Simulation summary

r2SCAN meta-GGA gives SrNiAl2 (space group Cmcm) a shear modulus of 40 GPa and a Young's modulus E of 99 GPa.
r²SCAN+rVV10 gives Cs₄CdZnSn₂ (space group #84) a shear modulus of 4 GPa and a Young's modulus E of 12 GPa.
r2SCAN meta-GGA predicts that PrNi₂Si₂ (space group #139) has a shear modulus of 74 GPa and a Young's modulus E of 186 GPa.
r2SCAN meta-GGA predicts that Al₂TeO₆ (space group #162) has a shear modulus of 178 GPa and a Young's modulus E of 431 GPa.
r2SCAN meta-GGA gives Cs₂In₂O₃ (space group #14) a shear modulus of 20 GPa and a Young's modulus E of 52 GPa.
r2SCAN meta-GGA gives MgAl₂GeN₄ (space group #31) a shear modulus of 111 GPa and a Young's modulus E of 278 GPa.
r2SCAN meta-GGA predicts that Hf₂V₂WO₁₂ (space group #60) has a shear modulus of 30 GPa and a Young's modulus E of 75 GPa.
r2SCAN meta-GGA gives Li2SiS3 (space group Cmc21) a shear modulus of 19 GPa and a Young's modulus E of 49 GPa.